SnSbSe3 in R3m
functional: r²SCAN+rVV10
volumetric mass density: 6.01 g cm⁻³
E_hull (compound itself excluded from the hull): 49 meV atom⁻¹
atomization energy per atom: 3.20 eV/atom
electronic DOS g(E_F): 0.57 per eV per atom

A15 V3Al
functional: GGA-PBE
volumetric mass density: 5.38 g cm⁻³
atomization energy per atom: 5.03 eV/atom
electronic DOS g(E_F): 1.95 per eV per atom

Zr2AlSi2 in No. 71
functional: r2SCAN meta-GGA
E_form: -0.79 eV/atom

CoThI6 in R3
functional: r²SCAN+U+rVV10
volumetric mass density: 5.45 g cm⁻³
E_hull (compound itself excluded from the hull): 33 meV atom⁻¹

BaAu2O4 in No. 88
functional: GGA-PBE
calculated smallest valence-to-conduction band separation at the same k-point: 1.53 eV

Sr3ICl5 in R3m
functional: HSE06+D3
cell volume per atom: 30.2 Å³ per atom

Tl2Cu3GaSe4 in No. 132
functional: r2SCAN meta-GGA
calculated bandgap: 0.33 eV

ScNiC2 in No. 129
functional: the RPA on formation and cohesion (on PBEsol's orbitals)
RPA energy of formation ΔE_f: -0.34 eV/atom

NaPaF6 in P42/m
functional: r2SCAN meta-GGA
E_form: -3.78 eV/atom

Tl3TaO4 in No. 44
functional: DD-r²SCANH with spin-orbit coupling
calculated bandgap: 4.23 eV

UHgTlBiN in P4/nmm
functional: the learned potential PET-OMATPES, at its own relaxed structure and not DFT's
V_0 (MLIP-relaxed structure): 26.07 Å³ per atom
MLIP formation energy (MLIP-relaxed structures): -0.652 eV/atom
energy relative to competing phases from a machine-learning potential at its own optimized geometries: 77 meV atom⁻¹

Mn3Fe2Se6 in No. 157
functional: HSE06 hybrid DFT
calculated smallest valence-to-conduction band separation at the same k-point: 1.75 eV

LiWN2 in No. 160
functional: r2SCAN meta-GGA
E_form: -0.67 eV/atom

SrHg2F6 in No. 71
functional: HISS
HISS-predicted energy gap: 4.91 eV
calculated difference between the lowest direct and fundamental band gaps (E_dir − E_g) in HISS: 0.05 eV

Na3OsO4(OH)2 in No. 11
functional: r2SCAN meta-GGA
E_form: -1.46 eV/atom

bismuth tellurobromide in No. 156
functional: r²SCAN with spin-orbit coupling
r²SCAN conduction-band-edge Rashba constant: 2.54 eV Å
single-axis share of the spin texture at the conduction band minimum in r²SCAN: 50 %
r²SCAN-calculated overall uniaxial share of spin polarisation at the conduction band edge: 50 %
ΔE_valley (VBM, r2SCAN): 0.000 meV

Cs3NbPb2Sn3 in No. 63
functional: GGA-PBE
cell volume per atom: 43.7 Å³ per atom

GdRu6SnB2 in No. 123
functional: GGA-PBE
cell volume per atom: 14.6 Å³ per atom

gamma-selenium dioxide
functional: r²SCAN+rVV10
E_form: -0.75 eV/atom
experimental value: SeO2 (P42/mbc): formation enthalpy -225.35 kJ/mol (298 K)

RbLiHfF6 in No. 216
functional: r2SCAN meta-GGA
volumetric mass density: 4.59 g cm⁻³
E_hull (compound itself excluded from the hull): 44 meV atom⁻¹
atomization energy per atom: 5.21 eV/atom

Mg3(BO3)I3 in No. 4
functional: GGA-PBE
cell volume per atom: 29.6 Å³ per atom

Gd2IrGe in No. 38
functional: r2SCAN meta-GGA
volumetric mass density: 10.58 g cm⁻³
E_hull (compound itself excluded from the hull): 10 meV atom⁻¹
atomization energy per atom: 5.63 eV/atom
electronic DOS g(E_F): 0.59 per eV per atom

NiAlO3 in No. 146
functional: r²SCAN+rVV10
E_form: -2.23 eV/atom

OsZn5 in No. 194
functional: r2SCAN meta-GGA
E_form: 0.09 eV/atom

RbNaFe2O4 in No. 5
functional: GGA-PBE
net spin moment: 0.00 Bohr magnetons per atom

zircon-type terbium arsenate
functional: GGA-PBE
bulk modulus K: 124 GPa

Tl2HgSnS4 in No. 121
functional: r²SCAN+rVV10
net spin moment: 0.00 Bohr magnetons per atom

RbV2O4 in No. 139
functional: r2SCAN meta-GGA
net spin moment: 0.00 Bohr magnetons per atom

rock-salt LuS in Fm-3m
functional: r2SCAN meta-GGA
net spin moment: 0.00 Bohr magnetons per atom

NaLiGeF6 in No. 149
functional: r²SCANh
E_form: -2.98 eV/atom

LiRh2B2 in No. 15
functional: r2SCAN meta-GGA
calculated bandgap: 0.00 eV

FeCo2Rh in No. 225
functional: r2SCAN meta-GGA
cell volume per atom: 12.2 Å³ per atom